Simulation summary

Formula; Case; Functional; Remark; Quadrupole coupling C_Q of ⁶⁷Zn [MHz]; Field-gradient asymmetry η
amorphous InGaZnO4 with a low mass density of 5.53 g cm⁻³; "Zn atom (with a share of the trapped electrons; neighbours O at 1.97 and 2.07 Å; H at 1.93 Å; nearest metal In at 2.64 Å; 1.93 Å from the defect) at an O vacancy holding one H (charge -1; as H on metal; the missing O was bonded to 1 Ga and 2 Zn; nearest metals Ga at 1.8 Å, Zn at 2.1 Å, Zn at 2.6 Å, In at 2.9 Å and Ga at 3.1 Å)"; HSE06 on r2SCAN geometries; "such values missed their lab check; a learned potential made the glass; the structure isn't a minimum in HSE06; it may ionize in a larger cell; metals trap two of the electrons, and in HSE06 such forms are almost never as stable as charge +1; includes a lasting rearrangement of the glass"; 28.0; 0.52
amorphous In-Ga-Zn oxide (In:Ga:Zn = 4:2:3); "Zn atom (bonded to 4 O; 3.99 Å from the defect) at interstitial H (charge +1; as a hydroxyl; nearest metals Ga at 2.4 Å, In at 2.7 Å, Ga at 2.8 Å, In at 2.8 Å and In at 2.8 Å)"; r2SCAN meta-GGA; "such values missed their lab check; a learned potential made the glass"; -29.5; 0.84